optB88-vdW predicts that BaPtSi (P213) (on the lattice of BaRhSi) has a density of states N(E) averaged over approximately E_F ± 0.4 eV of 0.300 states/eV per atom.